Calculated properties

the gas-phase ion-pair formation e⁻ + AsH(OiPr)2 → As(OiPr)2⁺ + H⁻ + e⁻ by CCSD(T)//ωB97X-D3(BJ) (remark: not checked against measurements) → thermochemical threshold energy at 0 K 8.78 eV
gas-phase dissociative ionization e⁻ + CrO2(OH)(OtBu) → CrO2(OtBu) + OH⁺ + 2 e⁻ by PBE0-D3(BJ)//ωB97X-D3(BJ) (remark: not checked against measurements; the double hybrid and the other functionals disagree) → thermochemical threshold energy at 0 K 16.24 eV
gas-phase ion-pair formation e⁻ + Ni(OH)(hfac) → Ni(hfac)⁺ + OH⁻ + e⁻, hfac: hexafluoroacetylacetonato by B2GP-PLYP-D3(BJ)//ωB97X-D3(BJ) (remark: not checked against measurements) → thermochemical threshold energy at 0 K 9.97 eV
gas-phase dissociative electron attachment e⁻ + GeCl3(NHMe) → GeCl3 + NHMe⁻ by CCSD(T)//ωB97X-D3(BJ) (remark: not checked against measurements) → thermochemical threshold energy at 0 K 3.02 eV